formula & case & method & remark & intensity-weighted harmonic frequency ΣI_iω_i/ΣI_i [1/cm] \\
\hline
α-quartz SiO2(10-10) with 7.6 vicinal silanols per nm² & band of the antisymmetric C-H stretch of CH3 bonded to Si (6 modes per cell) at the reacting site after the step O-H* + SiMe3(NMe2) → O-SiMe3* + HNMe2, 1.3 nm² cell & rev-vdW-DF2 & such values missed their lab check in r2SCAN+rVV10; the product may have lower forms & 3015 \\